DFT results

r2SCAN meta-GGA gives N_O near the a-Al2O3/a-InGaZnO4 interface (6.5 Å into the amorphous InGaZnO4 from interface 1) (remark: one site in one model; a metastable level in HSE06; the glass itself may hold the carrier; includes a wider rearrangement of the stack; its depth differs with its charge; the same calculation in HSE06 missed its lab check) a transition level above valence band of amorphous InGaZnO4 (+4/+3) of 0.22 eV.